First-principles data

r²SCAN gives an H atom (neighbours In at 1.91 Å (which has 5 O), In at 2.00 Å (4 O), In at 2.32 Å (4 O); nearest O at 2.38 and 2.46 Å) at an O vacancy holding two H (charge +2; as one H on metal and a hydroxyl; the missing O was bonded to 4 In; nearest metals In at 2.3 Å, In at 2.3 Å, In at 2.3 Å, In at 2.6 Å and Ga at 3.6 Å) in a-InGaZnO$_4$ at a low density of 5.53 g/cm³ (remark: such values missed their lab check, which had only other elements; a learned potential made the glass) an electric quadrupole coupling constant C_Q of the ²H nucleus of 0.030 MHz and a quadrupolar asymmetry of 0.56.